1. iridium (Ir) (Fm-3m), interstitial carbon paired with off-centre substitutional fluorine on the iridium site, 108-site supercell, 2.44 Å apart, sharing no host neighbours, C beside 5 Ir, F beside 3 Ir: r²SCAN displacement of F from the ideal lattice site 0.70 Å